Task: estimate the one-shot HSE06 on r2SCAN+rVV10 orbitals and geometries result for an unsupported (111) nanosheet of 5 cation layers taken from the cubic P-43m polymorph of ZrO2 (at -4.5% biaxial strain, bare, held to its symmetry) (remark: not checked against measurements; keeps its phase only while its symmetry is held; the k-mesh can miss a band edge).
Answer: ionisation energy (polarization's positive face) 8.39 eV, ionisation energy (polarization's negative face) 8.03 eV, electron affinity (polarization's positive face) 2.73 eV, electron affinity (polarization's negative face) 2.37 eV and calculated band gap (counting any surface states) 5.66 eV

Task: estimate the r2SCAN result for interstitial H in amorphous In-Ti oxide (In:Ti = 5:1) (charge -1, as a hydroxyl whose O is bonded to In at 2.20 Å, In at 2.31 Å, In at 2.36 Å, with the next O 1.98 Å from H) (remark: a learned potential made the glass; this method's wavenumbers just missed their lab check).
Answer: harmonic O-H stretch wavenumber 3646 cm-1, O-H bond length 0.970 Å and Bader charge of H 0.58 e

Task: estimate the r2SCAN result for the vanadium–vacancy pair moving on the W sublattice in W (path: the lowest for long-range travel).
Answer: migration barrier 1.98 eV

Q: What does r2SCAN on r2SCAN+rVV10 geometries give for a C atom (bonded to H and 2 C, and to Ti of the surface) of intact adsorbed pyrrole on bare, unpassivated (101) surface of the anatase polymorph of TiO2 (coverage = 0.86/nm2)?
A: The Bader charge of C (ground state) is -0.01 e, the Bader charge of C (with the core hole, counting its charge) is -1.26 e and the adsorbate's gain of Bader electrons with the core hole (which overstates the charge transfer) is 0.14.

Task: estimate the r2SCAN+rVV10 on r2SCAN geometries result for cleavage fracture on a (100) plane decorated with Cl_N substitutional defects in TiN (Fm-3m) (Cl coverage 2.79 nm⁻², i.e. 1 per 4 surface primitive cells, neutral supercell, 2.12 Å interplanar spacing at the cut, both fracture faces terminated by Ti and N) (remark: not checked against measurements).
Answer: change in the relaxed work of separation per Cl atom (its segregation energy from the crystal to the new surface, negative if it embrittles) -4.47 eV, relative change in the relaxed work of separation (from the pure crystal's) -55.9 % and relaxed work of separation (both faces together) 1.577 J/m²

Task: estimate the r2SCAN result for Ta substituting for Cu at the Σ5 (310)[001] symmetric tilt grain boundary in θ-CuAl2 (substituting for Cu on the boundary plane, one solute atom per 0.91 nm²) (remark: not checked against measurements; a lower, rearranged form isn't counted).
Answer: segregation energy from a substitutional site in bulk CuAl2 (negative if bound) -0.31 eV

Task: estimate the PBE0-D3(BJ) on r2SCAN+rVV10 geometries result for the reaction Si-CH3 + CH3OH → Si-OCH3 + CH4 of one molecule with one Si-CH3 bond in Si30C10O55H30 supercell representing OSG (SiCOH) with 1 terminal methyl per 3 Si (single site chosen for a low-energy product: bond length 1.83 Å, Si under attack with 3 O and 1 C neighbors, departing C with 3 H and 1 Si neighbors and angles to the bond of 110°, 111° and 112°) (remark: the same calculation in r2SCAN+rVV10 missed its lab check on reaction energies; the glass is a bond-switching model).
Answer: reaction energy (from the free gas and the empty glass, with the by-product removed to the gas, negative if favourable) -1.27 eV

Task: estimate the ωB97M-V/SMD//B3LYP-D4 result for the first saddle point along the Y–O bond-breaking path for Y(OH)2(H2O)-OY(OH)2(H2O) (Y2O3 cluster model) + F⁻ in water (3 further explicit waters, etchant at 1 mol/L, a path on which the metal first binds the new group; at this point: Y-F forms).
Answer: Y-O Wiberg bond order (bond to the leaving group) 0.49 and Y-F Wiberg bond order (forming bond) 0.10